{"formula": "NbFe4Ru(110) slab", "sg": "F-43m", "case": "2 Fe termination above NbFe2Ru", "xc": "r2SCAN", "electron work function [eV]": 3.95}
{"formula": "Ge2P2S6", "sg": "Pc", "case": "O_S defect, Wyckoff 2a (0.2, 0.07, 0.34), at the chemical potential limit that most favors the defect", "xc": "r2SCAN+rVV10 with HSE06 band edges", "E_form at the VBM (q = +2) [eV]": -0.32, "E_form at the VBM (q = 0) [eV]": 0.51, "E_form at the VBM (q = -1) [eV]": 3.39, "E_form at the VBM (q = -2) [eV]": 4.89}
{"formula": "calcite CaCO3(10-11) slab", "sg": "R-3c", "case": "a half layer of CaO2 termination above CO", "xc": "r2SCAN", "energy of occupied surface states above the valence band maximum [eV]": 0.41, "energy separation of unfilled surface states below the conduction-band bottom [eV]": 0.27, "half the trace of the surface stress tensor (tensile positive) [N/m]": 0.1}
{"formula": "In3TeSe3", "sg": "R-3m", "case": "random alloy", "xc": "r2SCAN+rVV10", "heat of formation [eV/atom]": -0.58}